According to PET-OMat-S (machine-learned potential), monoclinic IrPtGeSi (space group P21/m, No. 11) has a bulk modulus B0 of 177 GPa.